Computed values

a lone CH4 molecule on free-standing monolayer h-BN with a 10-atom double-hexagon pore, one H bonded to each of its 8 edge atoms (the relaxed defect's two sides differ, and one is called the upper) was studied in rev-vdW-DF2 on r²SCAN+rVV10 geometries (remark: r2SCAN+rVV10 missed its lab check on the few such cases measured; partly strain, at r2SCAN+rVV10's lattice constant), where its barrier to pass through the sheet from its deepest physisorption well equals 0.43 eV.